Simulation summary

* GaBP2 [P-4m2], at 5 GPa: GW (G0W0 from PBE) computed electronic band gap 0.97 eV